DFT results

formula	symmetry	system	theory	calculated bandgap energy [eV]
Al2LuSi2	P-3m1, trigonal	-0.8% biaxial strain in the (0001) plane	r2SCAN+SOC	0.00
Al3Rh2Mn	P4/mmm, tetragonal	+1.5% biaxial strain in the (001) plane, other dimensions held	r2SCAN meta-GGA	0.00
AlY	Pm-3m, cubic	-	HSE12s	0.00
CaYIr2	P4/mmm	-	BLYP	0.00
TiAl3-type Ni3Ta	-	-3.6% biaxial strain in the (001) plane, other dimensions held	HSE06 hybrid DFT	0.00
GaAl2Sb3	I-4m2	at 1.5 GPa	GW (G0W0@r2SCAN)	1.57
ScSb3S6	R-3, rhombohedral	-	GW (G0W0@HSE06)	2.87
aluminum tantalate (AlTaO4)	C2/m, monoclinic	on the lattice of GaTaO4	HSE06 hybrid DFT	5.78
Al2Co3Nb	P4/mmm, tetragonal	at 20 GPa	r2SCAN meta-GGA	0.00
B2CSe	I-42d	-	evGW0@r2SCAN	1.67
AlSr	I4/mmm, tetragonal	-	rMGGAC	0.00
Cd3MgO4	P-43m, cubic	+0.75% uniaxial strain along [110]	HSE12	2.25